Simulation summary

1. amorphous SiO2 with 4.1 OH per nm², carrying the product of O-H* + Mo(PhEt)2 → O-Mo(PhEt)(PhEt·H)*, H2 adsorbed, slab cell with a surface area of 1.45 nm²: transition-state theory on optB88-vdW//r2SCAN+rVV10 (remark: not checked against measurements; one patch of a glass that a learned potential made; the precursor's own reaction is doubtful; the slab has a lower form) Arrhenius E_des for intact molecular desorption at 250 °C 0.01 eV, log10 of the rate constant for non-dissociative desorption in s⁻¹ at 150 °C 12.7, log10 of the rate constant for non-dissociative desorption in s⁻¹ at 250 °C 12.7, log10 of the rate constant for non-dissociative desorption in s⁻¹ at 350 °C 12.7, log10 of the rate constant for non-dissociative desorption in s⁻¹ at 450 °C 12.7
2. InGaZnO4 (amorphous, quench rate = 270 K/ps), Zn atom (with a share of the trapped electrons; neighbours O at 1.97, 2.26, 2.29 and 2.47 Å; nearest metal In at 2.60 Å; 1.82 Å from the defect) at an O vacancy (charge 0; the missing O was bonded to 2 In, 1 Ga and 1 Zn; nearest metals Zn at 1.8 Å, In at 1.9 Å, In at 2.7 Å, Ga at 3.3 Å and Ga at 3.5 Å): DFT (r2SCAN) (remark: such values missed their lab check; a learned potential made the glass; includes a lasting rearrangement of the glass) ⁶⁷Zn C_Q -21.2 MHz, η_Q 0.46